DFT results

crystal  space group  system  method  remark  formation energy [eV]
ordered Cd₀.₅Hg₀.₅S₀.₅Se₀.₅  Cm  neutral cadmium antisite on the mercury site (Cd_Hg) (next to 3 S and 1 Se), 32-atom cell, μ_i = μ_i(pure element)  hybrid DFT (HSE06)  -  -1.03
TiSn2PtSe8  P2/m  neutral Se vacancy (next to 2 Sn and 1 Ti), 24-atom cell, from the pure elements  hybrid DFT (HSE06)  doubtful: it includes the strain energy of another functional's geometry  1.04
MoS₄V  -  neutral vanadium antisite on the molybdenum site in a sheet, 36-atom cell, μ_i = μ_i(pure element)  DFT (PBEsol)  -  0.00
Ti3AgCu4  Pmm2  neutral Ti vacancy (next to 2 Ag, 7 Cu and 3 Ti), 32-atom cell, from the pure elements  rev-vdW-DF2  doubtful: it includes the strain energy of another functional's geometry  1.56
IrPd3Al4  R3  neutral Ir vacancy, 32-atom cell, from the pure elements  DFT (r2SCAN)  -  2.31
Al₃CoIrNiZr₃  P3  neutral iridium antisite on the zirconium site (Ir_Zr), 27-atom cell, μ_i = μ_i(pure element)  MS-B86bl  doubtful: it includes the strain energy of another functional's geometry  1.53
Fe2CoPt2Ni3  P4mm  neutral Fe vacancy (next to 8 Ni and 4 Pt), 32-atom cell, from the pure elements  r2SCAN+rVV10  doubtful: it includes the strain energy of another functional's geometry  2.14
WMo2VTe8  P3m1  neutral Te interstitial, 36-atom cell, from the pure elements  rVV10  doubtful: the cells may differ in a second way, such as a distortion that only some of them made, so their differences needn't come from the stated change  1.91